We ran DFT-HSE06 on CuAu-ordered CuInS2 in P-4m2 and found that its calculated band gap is 1.2 eV. Experimentally, CuInS2 (tetragonal, I-42d) has a band gap of 1.5 eV (direct).